First-principles data

* monoclinic SnTaS$_{4}$ (P2/m, #10): optB88-vdW enthalpy of formation -0.88 eV atom⁻¹
* monoclinic ordered AlAs$_{0.6}$Sb$_{0.4}$ (Cm, #8): PET-MAD-S 1.6 (machine-learned potential) enthalpy of formation -0.45 eV atom⁻¹
* orthorhombic AlGa$_{2}$Sb$_{3}$ (C222$_{1}$, #20): r2SCAN+D3(BJ)-ATM (remark: doubtful: it includes the strain energy of another functional's geometry) enthalpy of formation -0.22 eV atom⁻¹
* monoclinic Mo$_{2}$Ti$_{3}$Hf$_{3}$N$_{4}$ (C2, #5): rev-vdW-DF2 (remark: doubtful: it includes the strain energy of another functional's geometry) enthalpy of formation -1.15 eV atom⁻¹